ordered Na0.8Cs0.2I (space group #71) by r²SCAN+D4 => formation energy per atom -1.66 eV/atom